compound, symmetry, method, result
rhombohedral Cd2 O6 Pb1 Ti1, "R3, #146", HSE06, calculated least direct gap 2.61 eV
triclinic B1 H2 N1 O1, "P1, #1", HSE06, calculated least direct gap 5.46 eV
orthorhombic As2 In1 Na3, "Ibam, #72", HSE06, calculated least direct gap 1.05 eV
monoclinic Ge1 O5 Te1, "C2/c, #15", HSEsol, calculated least direct gap 3.93 eV; density 5.17 g/cm³; energy above competing phases 37 meV/atom